Task: estimate the r²SCAN result for Al4P3As (space group P-4m2) (+2% biaxial strain in the (001) plane, other dimensions held).
Answer: total energy per atom referenced to zero strain 9.952 meV atom⁻¹ and mean in-plane normal stress in the tension-positive convention 3.645 GPa

Task: estimate the PET-MAD-S 1.6 (machine-learned potential) result for trigonal Ti3Si5C8 (space group P3m1).
Answer: E_f -0.25 eV per atom

Task: estimate the LDA result for trigonal Sc3RuRh2 (space group P-3m1).
Answer: E_f -0.90 eV per atom

Task: estimate the rev-vdW-DF2 result for rhombohedral Cd2Sc3InO8 (space group R-3m) (-3.6% biaxial (0001) strain at constant perpendicular cell length).
Answer: theoretical VBM–CBM gap 2.70 eV